Calculated properties

1. unsupported (110) nanosheet comprising 8 cationic layers of m-HfO2 (P21/c), 3 NH3 adsorbed on each surface per 38 Å² cell: PBEsol on r2SCAN+rVV10 geometries (remark: not checked against measurements; some molecules are loosely bound and turn easily; sensitive to the arrangement of H) absolute vacuum-level difference between the two surfaces 0.01 eV
2. a free-standing (011) film of 8 cation layers cut from monoclinic (P21/c) ZrO2, with 3 HF taken up on each face per 38 Å² cell: PBEsol on r2SCAN+rVV10 geometries (remark: not checked against measurements; sensitive to the arrangement of H) absolute vacuum-level difference between the two surfaces 0.00 eV
3. unsupported (111) nanosheet comprising 5 cationic layers of m-Hf0.5Zr0.5O2 (P21/c), hafnium planes alternating with zirconium planes, each surface carrying 2 NH in place of 2 O per 49 Å² cell: LDA on r2SCAN+rVV10 geometries (remark: not checked against measurements; sensitive to the arrangement of H) absolute vacuum-level difference between the two surfaces 0.02 eV